MoO3 (100) (Pnma) on NaMgF3 (010) (Pnma) / r2SCAN+rVV10 with HSE06 band edges / valence band step from NaMgF3 to MoO3 -0.554 eV / conduction band step from NaMgF3 to MoO3 -6.96 eV
Zn0.125Cd0.875Se/Zn0.3125Cd0.6875S0.5625Se0.1875Te0.25 on Zn0.25Cd0.75Se(001) / HSE06 with spin–orbit coupling / conduction band step from Zn0.125Cd0.875Se to Zn0.3125Cd0.6875S0.5625Se0.1875Te0.25 0.250 eV / valence band step from Zn0.3125Cd0.6875S0.5625Se0.1875Te0.25 to Zn0.125Cd0.875Se -0.160 eV / theoretical band gap Eg of Zn0.125Cd0.875Se 1.44 eV / theoretical band gap Eg of Zn0.3125Cd0.6875S0.5625Se0.1875Te0.25 1.53 eV
CoSi2 (111) (Fm-3m)/SnS (100) (Pnma) stack / r2SCAN+rVV10 with HSE06 band edges (remark: this method failed a lab check: a barrier's change between two metals on one substrate) / φBn 0.928 eV / φBp 0.301 eV
Pnnm OsP2(101) on Fd-3m Si(100) / r2SCAN+rVV10 with HSE06 band edges / valence band step from Si to OsP2 -0.442 eV / conduction band step from Si to OsP2 -0.181 eV
ZrSi2 (010) (Cmcm) covered by Na (100) (Im-3m) / r2SCAN+rVV10 / minimum interfacial distance 2.87 Å / work function difference (Na minus ZrSi2) -2.79 eV
WSi2N4 on WSTe / HSE06 with r2SCAN's spin-orbit shift / theoretical band gap Eg of WSTe 1.65 eV / theoretical band gap Eg of WSi2N4 2.73 eV
CaO (100) (Fm-3m) covered by RuIn3 (001) (P4_2/mnm) / r2SCAN+rVV10 / work of separation (WoS) 0.730 J/m² / minimum interfacial distance 2.24 Å / potential step due to the interface dipole 1.59 eV
Ag (110) (Fm-3m)/Al2TiO5 (010) (Cmcm) stack / r2SCAN+rVV10 with HSE06 band edges (remark: this method failed a lab check: a barrier's change between two metals on one substrate) / φBn 0.485 eV / φBp 4.24 eV
Co2MnSn (100) (Fm-3m)/Ba2In2O5 (100) (Ima2) stack / r2SCAN+rVV10 with HSE06 band edges (remark: this method failed a lab check: a barrier's change between two metals on one substrate) / φBn 0.305 eV / φBp 1.87 eV
Fm-3m Ag(100) on Cmcm BaZnOS(010) / r2SCAN+rVV10 (remark: this method failed a lab check: work of separation) / work of separation (WoS) 0.781 J/m²
NiSb on amorphous SiO2 / r2SCAN with HSE06 band edges (remark: a learned potential made the glass; doubtful) / φBp 4.65 eV
Fm-3m Al(111) on Cc Ga2S3(010) / r2SCAN+rVV10 with HSE06 band edges (remark: this method failed a lab check: a barrier's change between two metals on one substrate) / φBn 0.843 eV / φBp 2.13 eV
BaMg2Bi2 (0001) (P-3m1) on CdSe (10-10) (P6_3mc) / r2SCAN+rVV10 with HSE06 band edges / valence band step from CdSe to BaMg2Bi2 1.40 eV / conduction band step from CdSe to BaMg2Bi2 0.515 eV
ThTe (111) (Pm-3m) covered by PtTe2 (0001) (P-3m1) / r2SCAN+rVV10 / work of separation (WoS) 2.93 J/m² / minimum interfacial distance 2.80 Å / work function difference (PtTe2 minus ThTe) 1.71 eV
vertical phosphorene/SnS2 heterostructure of monolayers / HSE06 with r2SCAN's spin-orbit shift (remark: unreliable, as it has next to no gap) / theoretical band gap Eg of SnS2 2.46 eV / theoretical band gap Eg of phosphorene 1.55 eV
interface of HgZnS (Hg content 50%) with Ge on Ge(110) / HSE06 with spin–orbit coupling (remark: this method failed a lab check: barrier for electrons) / conduction band step from Hg0.5Zn0.5S to Ge 0.630 eV